DFT results

| compound | symmetry | case | functional | remark | result |
|---|---|---|---|---|---|
| rutile tin(IV) oxide | - | Ge substitutional on Sn, electrically neutral | HSE06 | - | Ge–O interatomic distance (4 closest O neighbours) 1.94 Å; force constant k of the Ge–O stretch (4 nearest O atoms) 4.1 eV/Å²; Ge–O distance (5th to 6th nearest O atoms) 1.95 Å; radial spring constant between germanium and the 5th to 6th closest oxygen atoms 2.9 eV/Å² |
| c-elemental silicon | - | substitutional Ce dopant, optimal growth conditions for doping, Ce at -2.05 eV and Si at 0 eV on a chemical-potential scale where the pure elements are 0 | r2SCAN with HSE06 band edges | not converged with the cell's size; not checked against measurements | E_form at the VBM (q = +2) 4.30 eV; E_form at the VBM (q = +1) 3.92 eV; E_form at the VBM (q = 0) 4.58 eV; E_form at the VBM (q = -1) 5.37 eV; E_form at the VBM (q = -2) 7.11 eV; E_form (E_F at midgap) 4.49 eV |
| monoclinic zirconium(IV) oxide | P21/c, monoclinic | O vacancy defect, charge -1, spin 1/2, on the O site with 4 Zr at a mean 2.21 Å, about C1 symmetry, nucleus: Zr with 6 O at 2.07 to 2.26 Å, 3.43 Å from the atom with the most spin | PBEsol on HSE06 geometries | - | local spin population from Voronoi analysis 0.057 electrons |
| wurtzite ZnO containing 33.3 at.% strontium relative to total cations | - | zero stress, one Zn32Sr16O48 special quasirandom structure (SQS), single-domain | r2SCAN+rVV10 | not checked against measurements; linear only in small strains | e33 1.06 C/m2; e31 -1.37 C/m2; e15 -0.70 C/m2; effective e31 of a clamped film -2.05 C/m2 |
| a Si dangling bond (backed by two Si and one O) near the interface of HfO2/SiO2 on Si(001) | - | 0.6 Å into the Si from interface 1, the upper (001) face of Si against SiO2, total charge 0, reaction: Si-H + H′2 → Si-H′ + HH′ | r²SCAN | one path at one site in one model; more than one step, with one saddle converged; only H's modes are counted; the same calculation in HSE06 missed its lab check | zero-point energy contribution to the forward reaction barrier for hydrogen (¹H) -0.043 eV; ZPE correction to E_a,fwd with D in place of H -0.031 eV; ZPE correction to the reverse activation energy (H) 0.012 eV; zero-point energy correction to the reverse barrier for deuterium 0.008 eV; zero-point energy contribution to ΔE of reaction, with hydrogen -0.055 eV; ZPE correction to ΔE_rxn with D in place of H -0.039 eV |
| BaGaGe | P63/mmc, hexagonal | cell and coordinates from the r²SCAN meta-GGA | HSE06 + Boltzmann transport with a constant mean free path | not checked against measurements | transverse Lorentz-force magnetoresistance Δρ/ρ (mean over three axes, B × MFP = 100 T nm) 0.83 %; transverse Lorentz-force magnetoresistance Δρ/ρ (mean over three axes, B × MFP = 1000 T nm) 34 %; longitudinal Lorentz-force magnetoresistance Δρ/ρ_0 (three-axis mean, B × mean free path = 100 T nm) 0.16 %; longitudinal Lorentz-force magnetoresistance Δρ/ρ_0 (three-axis mean, B × mean free path = 1000 T nm) 6.7 % |
| Zr(NMe2)4 adsorbed on α-quartz SiO2(0001) with 9.7 geminal silanols per nm² | - | coverage 0.70 per nm², reacted: ZrC8H25N4 (with H from the surface, on O) | RPBE-D3//r2SCAN+rVV10 | the same calculation in r2SCAN+rVV10 missed its lab check; other products may be lower | energy change on reactive adsorption of the gas-phase molecule (negative if exothermic) -1.91 eV |
| gas-phase dissociation iBu → Me2C=CH2 + H | - | parent molecule: isobutyl radical | r2SCAN-D4//ωB97X-D3(BJ) | not checked against measurements | dissociation energy at 0 K 1.44 eV |